Calculated properties

compound & symmetry & case & theory & remark & result \\
\hline
Hf2(CN2)N2 & #164 & neutral carbon vacancy, carbon-rich environment & r2SCAN & - & E_f (unrelaxed) 8.29 eV; total magnetic moment change ΔM 2 μ_B \\
dicopper tin trisulfide (Cu2SnS3) & #9 & iron incorporated on the tin sublattice, growth conditions giving the lowest defect formation energy & r2SCAN with HSE06 band edges & further charges may be stable & formation energy in the -1 charge state with the Fermi level at the valence band maximum 0.75 eV; formation energy in the -2 charge state with the Fermi level at the valence band maximum 1.95 eV \\
PbPuTiO6 & #163 & - & r2SCAN & - & V/N 14.8 Å^3/atom \\
Ag2GeTeS2 & #44 & antisite sulfur on the germanium sublattice & r2SCAN+rVV10 with HSE06 band edges & - & number of singly occupied orbitals in the +1 charge state 1; number of singly occupied orbitals in the 0 charge state 0.00; number of singly occupied orbitals in the -1 charge state 1 \\
ZnCoPdO4 & #74 & - & r2SCAN & - & E_hull 101 meV/atom; energy of cohesion 4.18 eV/atom; mass per unit volume 6.67 g/cm^3 \\
zinc(II) oxide (ZnO) & #216 & lithium at an interstitial site, growth conditions giving the lowest defect formation energy & r2SCAN with HSE06 band edges & - & defect formation energy at mid-gap -0.46 eV \\
beta-Si3N4 & P63/m & Hf on Si's site next to a vacancy of N & PBE0 & - & transition level ε(+/3+) measured from the VBM 0.65 eV; transition level ε(0/+) measured from the VBM 2.53 eV; transition level ε(-/0) measured from the VBM 3.32 eV; transition level ε(2-/-) measured from the VBM 5.21 eV; transition level ε(3-/2-) measured from the VBM 5.89 eV \\
RbS3 & #14 & - & r2SCAN+rVV10 & - & smallest sulfur–sulfur separation d_min 2.02 Å; shortest Rb–S bond length 3.23 Å \\
MgAl2O4 & Cmcm & Al vacancy & r2SCAN with HSE06 band edges & - & zero-phonon line energy E_ZPL for capture of an electron by the defect with charge -2 4.18 eV; reorganisation energy λ for electron capture by a centre of charge -2 1.37 eV; mean phonon energy of the q → q − 1 electron-capture transition with q = -2 76 meV; lower bound to the Huang-Rhys S factor for electron capture at a centre in charge state -2 18.0; classical nonradiative multiphonon (NMP) barrier for electron capture in charge state -2 1.44 eV; emission peak energy for radiative electron capture in charge state -2 2.81 eV \\
yttrium tantalate (YTaO4) & #14 & (1 1 -1) face, terminated by O over O and O, from the bulk band edges & r2SCAN & - & conduction band minimum below the vacuum level 3.77 eV \\
CoSnTeO6 & P-31c & (10-12) surface, ending in 2 O over O & r2SCAN+U & - & specific surface energy 1.09 J/m² \\
GaAl2Sb3 & Cc & Mg on Ga's site & DD-RSH-CAM & - & transition level ε(-/0) measured from the VBM 0.03 eV; transition level ε(-/0) measured down from the CBM 1.61 eV \\